Simulation summary

| crystal | space group | case | method | remark | average DOS within approximately ±0.2 eV of the Fermi level [states/eV per atom] |
|---|---|---|---|---|---|
| tetragonal AgZn<sub>4</sub> | I4/m | (110) surface, slab thickness = 4.3 Å | DFT-LDA | doubtful | 0.392 |
| monoclinic yttrium monocarbide | C2/m | (010) surface, slab thickness = 5.2 Å | r²SCAN | - | 0.708 |
| NbPd8 | I4/mmm | (100) surface, 8.2 Å film | r²SCAN | - | 0.988 |
| monoclinic Ag<sub>3</sub>Au<sub>4</sub>Sn<sub>2</sub> | C2/m | (110) surface, slab thickness = 7.7 Å | r²SCAN+D3(BJ) | - | 0.314 |